Calculated properties

At the r2SCAN level, Na4RaP2 (R-3m) shows a cell volume per atom of 26.3 Å³ per atom. According to EAM (force field), hexagonal Ti2AgNiAl2 (P-6m2, hexagonal) has a cell volume per atom of 16.9 Å³ per atom.